Simulation summary

PrPdAl [P-62m] | r²SCAN | number of electrons in occupied 5d states per Pr atom 2.2 | mean energy of the filled praseodymium 5d states measured from the Fermi level -2.26 eV | number of electrons in occupied 4d states per Pd atom 9.2 | mean energy of the filled palladium 4d states measured from the Fermi level -3.53 eV | number of electrons in occupied 3p states per Al atom 2.2 | mean energy of the filled aluminum 3p states measured from the Fermi level -2.37 eV
ScCoSb [F-43m] | r²SCAN | number of electrons in occupied 3d states per Sc atom 1.9 | mean energy of the filled scandium 3d states measured from the Fermi level -1.83 eV | number of electrons in occupied 3d states per Co atom 8.0 | mean energy of the filled cobalt 3d states measured from the Fermi level -1.49 eV | number of electrons in occupied 5s states per Sb atom 1.6 | mean energy of the filled antimony 5s states measured from the Fermi level -9.89 eV
ScHfZr4Ge4 [P4/m] | r²SCAN | number of electrons in occupied 4s states per Ge atom 1.3 | mean energy of the filled germanium 4s states measured from the Fermi level -9.02 eV | number of electrons in occupied 4p states per Ge atom 3.0 | mean energy of the filled germanium 4p states measured from the Fermi level -2.96 eV
armstrongite (CaZrSi6O15·2H2O) | r²SCAN | number of electrons in occupied 4d states per Zr atom 1.7 | barycentre of the filled part of the Zr 4d band referenced to the valence band edge E_v -3.12 eV | number of electrons in occupied 1s states per H atom 0.3 | barycentre of the filled part of the H 1s band referenced to the valence band edge E_v -6.76 eV | number of electrons in occupied 3p states per Si atom 0.9 | barycentre of the filled part of the Si 3p band referenced to the valence band edge E_v -4.68 eV